DFT results

1. YBa₅O₆ (C2/m): MACE-MPA-0 (machine-learned potential) mean atomic volume 20.8 Å^3/atom
2. CsCl-type CoSi (Pm-3m), -3% biaxial strain in the (001) plane: WC mean atomic volume 10.6 Å^3/atom
3. CdPb₄Te₅ (I4/mmm): r2SCAN mean atomic volume 33.6 Å^3/atom
4. LiCu₂Au (I-4m2), (110) in-plane biaxial strain of +2.4%: PET-OMAD-S (machine-learned potential) mean atomic volume 13.3 Å^3/atom
5. In₂BiLaO₆ (Pmn2₁), (010) in-plane biaxial strain of +1%: PBEsol mean atomic volume 13.9 Å^3/atom
6. VCo4Ga3 (Cmcm), at 5 GPa: SevenNet-0 (machine-learned potential) mean atomic volume 11.7 Å^3/atom
7. C₂F₆Zn (P2₁/c), under 2 GPa pressure: MACE-MPA-0+D3(BJ) (machine-learned potential) (remark: doubtful: it relaxed to a cell whose proportions differ from the given one's by over 8%) mean atomic volume 12.8 Å^3/atom
8. Fe4Ni3 (I4/mmm): PET-OMat-S (machine-learned potential) mean atomic volume 11.3 Å^3/atom